First-principles data

We ran HSE06 hybrid DFT on the Si_Hf–C_O center in m-HfO2 (charge +3, spin 1/2, on the O site with 3 Hf at a mean 2.08 Å, about C1 symmetry, nucleus: Hf with 6 O at 2.02 to 2.23 Å and 1 C at 2.71 Å, 2.71 Å from the atom with the most spin) (remark: the isotropic part lacks core polarization) and found that its isotropic ¹⁷⁷Hf hyperfine coupling a is -15.0 MHz and its axial ¹⁷⁷Hf hyperfine coupling b (A∥ = a + 2b) is 4.62 MHz.